First-principles data

r2SCAN shifted to the HSE06 gap gives Cs2AmF6 in P-3m1, No. 164 an absorption threshold for vertical transitions at α = 1 μm⁻¹ of 5.79 eV, a theoretical energy difference ΔE (absorption onset minus band gap) of 2.35 eV, an absorption threshold for vertical transitions at α = 10 μm⁻¹ of 5.90 eV, a coefficient of direct absorption for 589 nm light of 0.00 per μm and an ideal solar cell efficiency η (thickness L = 0.5 μm, direct absorption) of 0.2 %.
r2SCAN+rVV10 shifted to the HSE06 gap gives CsRbGeSeS2 in C2/m an absorption threshold for vertical transitions at α = 1 μm⁻¹ of 3.47 eV, a theoretical energy difference ΔE (absorption onset minus band gap) of 0.40 eV, an absorption threshold for vertical transitions at α = 10 μm⁻¹ of 4.01 eV, a coefficient of direct absorption for 589 nm light of 0.00 per μm and an ideal solar cell efficiency η (thickness L = 0.5 μm, direct absorption) of 1.3 %.
r2SCAN shifted to the HSE06 gap predicts that Cd2Ge3O8 in C2/m, No. 12 has an absorption threshold for vertical transitions at α = 1 μm⁻¹ of 4.33 eV, a theoretical energy difference ΔE (absorption onset minus band gap) of 0.74 eV, an absorption threshold for vertical transitions at α = 10 μm⁻¹ of 5.10 eV, a coefficient of direct absorption for 589 nm light of 0.00 per μm and an ideal solar cell efficiency η (thickness L = 0.5 μm, direct absorption) of 0.0 %.
r2SCAN shifted to the HSE06 gap gives CsKReF6 in P-31c, No. 163 an absorption threshold for vertical transitions at α = 1 μm⁻¹ of 7.19 eV, a theoretical energy difference ΔE (absorption onset minus band gap) of 2.96 eV, an absorption threshold for vertical transitions at α = 10 μm⁻¹ of 8.22 eV, a coefficient of direct absorption for 589 nm light of 0.00 per μm and an ideal solar cell efficiency η (thickness L = 0.5 μm, direct absorption) of 0.0 %.
r2SCAN+U+rVV10 shifted to the HSE06 gap gives KTlNiCl6 in P-31c, No. 163 an absorption threshold for vertical transitions at α = 1 μm⁻¹ of 3.79 eV, a theoretical energy difference ΔE (absorption onset minus band gap) of 0.25 eV, an absorption threshold for vertical transitions at α = 10 μm⁻¹ of 4.06 eV, a coefficient of direct absorption for 589 nm light of 0.00 per μm and an ideal solar cell efficiency η (thickness L = 0.5 μm, direct absorption) of 0.5 %.
r2SCAN+rVV10 shifted to the HSE06 gap gives BiN2F5 in Immm, No. 71 an absorption threshold for vertical transitions at α = 1 μm⁻¹ of 4.77 eV, a theoretical energy difference ΔE (absorption onset minus band gap) of 0.35 eV, an absorption threshold for vertical transitions at α = 10 μm⁻¹ of 5.17 eV, a coefficient of direct absorption for 589 nm light of 0.00 per μm and an ideal solar cell efficiency η (thickness L = 0.5 μm, direct absorption) of 0.0 %.
r2SCAN shifted to the HSE06 gap gives sodium heptafluoroniobate in C2/c, No. 15 an absorption threshold for vertical transitions at α = 1 μm⁻¹ of 7.02 eV, a theoretical energy difference ΔE (absorption onset minus band gap) of 0.06 eV, an absorption threshold for vertical transitions at α = 10 μm⁻¹ of 7.32 eV, a coefficient of direct absorption for 589 nm light of 0.00 per μm and an ideal solar cell efficiency η (thickness L = 0.5 μm, direct absorption) of 0.0 %.
r2SCAN shifted to the HSE06 gap predicts that SrAgScF6 in P-31c has an absorption threshold for vertical transitions at α = 1 μm⁻¹ of 6.49 eV, a theoretical energy difference ΔE (absorption onset minus band gap) of 1.24 eV, an absorption threshold for vertical transitions at α = 10 μm⁻¹ of 6.86 eV, a coefficient of direct absorption for 589 nm light of 0.00 per μm and an ideal solar cell efficiency η (thickness L = 0.5 μm, direct absorption) of 0.0 %.